First-principles data

- ZrIr3B4 (P63/m): DFT-r2SCAN incompressibility 276 GPa
- Zr3Cu2AuAl3 (P-62m): DFT-r2SCAN Zr 4d orbital occupancy per atom 3.1, E_F-referenced center of mass of the occupied Zr 4d partial DOS -2.09 eV, Cu 3d orbital occupancy per atom 9.6, E_F-referenced center of mass of the occupied Cu 3d partial DOS -3.66 eV, Au 5d orbital occupancy per atom 9.4, E_F-referenced center of mass of the occupied Au 5d partial DOS -6.51 eV
- Ti4TaFe5 (P4/mmm): DFT-r2SCAN plasma frequency ω_p 2.97 eV, rms band velocity at the Fermi level 3.27 ×10⁵ m/s, product of electrical resistivity ρ and carrier mean free path λ 19.8 ×10⁻¹⁶ Ω m², lowest plasma frequency ω_p 2.77 eV, ω_p,max 3.07 eV, ρλ product along the best axis 19.0 ×10⁻¹⁶ Ω m²
- Cs2Mn(SO4)F3 (P2_1/c): r2SCAN+U electron effective mass m* parallel to the reciprocal axis a* 28 m0